Computed values

Q: What does HISS+SOC give for Bi<sub>2</sub>S<sub>2</sub>Te (space group No. 166)?
A: The calculated band gap is 0.6 eV.

Task: estimate the DD-r2SCANH result for a neutral N monovacancy (V<sub>N</sub>) (site 2 of 6) in AlN<sub>3</sub>ScY (space group No. 156) (48 atoms per supercell) (remark: doubtful).
Answer: net spin moment of the cell 0.500 μB and largest spin moment on one atom 0.021 μB

Task: estimate the GGA-PBEsol result for AlCo<sub>3</sub>Zr<sub>2</sub> (space group No. 194).
Answer: lowest optical phonon at the zone centre (negative if imaginary) 60.42 cm⁻¹

Q: What does MACE-MPA-0 (machine-learned potential) give for CoRu<sub>3</sub> (space group No. 194)?
A: The volume is 13 Å³ per atom.

Task: estimate the r2SCAN meta-GGA result for LaOPTi (space group No. 129).
Answer: density of states within about 0.4 eV of the Fermi level 0.458 states/eV per atom

Task: estimate the r2SCAN+D3(BJ) result for a neutral Nb vacancy (site 3 of 3) in TaNb3VN5 (space group P3m1) (40-atom cell, from the pure elements).
Answer: formation energy 4.3 eV

Q: What does HSE06 hybrid DFT give for a neutral interstitial H atom (H<sub>i</sub>) in Ni<sub>2</sub>Y<sub>3</sub>Zn (space group No. 123) (24-atom simulation cell, with respect to the elemental phases) (remark: doubtful: it includes the strain energy of another functional's geometry)?
A: The formation energy is -0.5 eV.

Q: What does r2SCAN meta-GGA give for Ru substituting for Mo in beta-MoB2 (space group R-3m) (1 in 8)?
A: The lattice constant a is 3.007 Å, the lattice constant c is 20.85 Å, the mean distance from the doped site to its 10 nearest neighbours is 2.348 Å and the change in volume per atom is -0.560 %.

Q: What does SOGGA give for the (110) surface of BaCaAu2 (space group P4/mmm) (10.6 Å film)?
A: The work function is 2.5 eV.

Task: estimate the HSE12s result for the (010) surface of Tl2PdHgCl6 (space group C2/m) (10.2 Å film).
Answer: electron affinity 4.3 eV

Q: What does r2SCAN meta-GGA give for AlCu<sub>4</sub>Ga<sub>3</sub>O<sub>8</sub> (space group No. 12)?
A: The formation energy is -1.7 eV per atom.

Q: What does SevenNet-0 (machine-learned potential) give for Au substituting for Cu in Ca3Pt3Cu (space group Cmcm) (1 in 6)?
A: The substitution energy is -0.4 eV.

Task: estimate the r2SCAN+rVV10 result for As<sub>4</sub>GaIn<sub>5</sub>Sb<sub>2</sub> (space group No. 25).
Answer: calculated gap between filled and empty levels 0.000 eV

Task: estimate the r2SCAN meta-GGA result for ZrIrSb (space group P-42m).
Answer: bulk modulus 149 GPa

Task: estimate the HISS result for the (11-20) surface of Fe3Co2Ni (space group P3m1) (6.1 Å film) (remark: not the ground state).
Answer: work function 3.7 eV

Q: What does HSE06 hybrid DFT give for CaIrGaAl (space group C2/m)?
A: The calculated band gap is 0.0 eV.

Task: estimate the HSE06 hybrid DFT result for SeTe<sub>5</sub>Zn<sub>6</sub> (space group No. 6).
Answer: calculated widest gap near the Fermi level 1.914 eV and calculated gap between filled and empty levels 1.914 eV

Task: estimate the HSE06 hybrid DFT result for K substituting for Ba in Ba3NiO4 (space group R-3c) (1 in 12).
Answer: calculated gap between filled and empty levels 0.951 eV, net spin moment of the cell 9 μB and largest spin moment on one atom 1.843 μB

Q: What does GGA-PBEsol give for As<sub>4</sub>Au<sub>4</sub>BiPd<sub>4</sub>Sb<sub>3</sub>Sr<sub>4</sub> (space group No. 107)?
A: The formation energy is -0.6 eV per atom.

Q: What does r2SCAN meta-GGA give for neutral Ca on the Mg site (Ca<sub>Mg</sub>) (14-fold site) in Al<sub>4</sub>CaMg<sub>8</sub> (space group No. 12) (26-atom simulation cell, with respect to the elemental phases)?
A: The formation energy is 0.0 eV.

Q: What does PET-OMat-S (machine-learned potential) give for a neutral Na interstitial in NaGdS2 (space group R-3m) (28-atom cell, from the pure elements)?
A: The formation energy is 0.6 eV.

Task: estimate the HSE06+D3(BJ) result for a neutral Te monovacancy (V<sub>Te</sub>) (site 3 of 6) in HfPtTe<sub>6</sub>Zr (space group No. 156) (36-atom simulation cell, with respect to the elemental phases) (remark: doubtful: it includes the strain energy of another functional's geometry).
Answer: formation energy 4.0 eV

Q: What does r2SCAN meta-GGA give for AsCa<sub>2</sub>Li<sub>8</sub>P<sub>3</sub> (space group No. 6)?
A: The volume is 17 Å³ per atom.

Q: What does DFT-LDA give for a neutral Mo monovacancy (V<sub>Mo</sub>) in MoSeTe (space group No. 186) (24-atom simulation cell, with respect to the elemental phases) (remark: doubtful: it includes the strain energy of another functional's geometry)?
A: The formation energy is 4.0 eV.

Q: What does r2SCAN+D3(BJ) give for a sheet of NbF4 (space group I4/mmm) (1 layer)?
A: The cleavage energy is 0.4 J/m².

Task: estimate the WC result for Ga substituting for Sn (Ga<sub>Sn</sub>) in Ge<sub>2</sub>SnZr<sub>5</sub> (space group No. 69) (substitution level 1/4).
Answer: density of states within about 0.4 eV of the Fermi level 0.986 states/eV per atom

Task: estimate the PET-OMat-S (machine-learned potential) result for a neutral Al-on-P antisite in SrAl2P2 (space group P63/mmc) (40-atom cell, from the pure elements).
Answer: formation energy 3.3 eV

Q: What does GGA-PBEsol give for an AsLaSSr(11-20) slab (space group No. 160) (8.6 Å thin film)?
A: The electron affinity is 2.8 eV.

Q: What does HSE06 hybrid DFT give for BaCa<sub>4</sub>P<sub>2</sub>Sb<sub>2</sub>Sr (space group No. 107)?
A: The density is 3.115 g/cm³, the mean distance to the nearest neighbour is 2.897 Å, the lattice constant a is 7.459 Å, the lattice constant c is 13.23 Å, the mean distance from Ba to its nearest neighbour is 3.043 Å and the mean distance from Sr to its nearest neighbour is 2.943 Å.

Task: estimate the optB86b-vdW result for Al<sub>2</sub>Co<sub>3</sub>Cu (space group No. 123).
Answer: calculated band gap 0.0 eV

Q: What does GGA-PBEsol give for a neutral La monovacancy (V<sub>La</sub>) (13-fold site) in CaLa<sub>2</sub>Zn (space group No. 99) (32 atoms per supercell)?
A: The density of states within about 0.4 eV of the Fermi level is 1.123 states/eV per atom.

Task: estimate the r2SCAN meta-GGA result for the (001) surface of Ag2Cu3Al2 (space group C2/m) (6.9 Å film).
Answer: density of states within about 0.2 eV of the Fermi level 0.243 states/eV per atom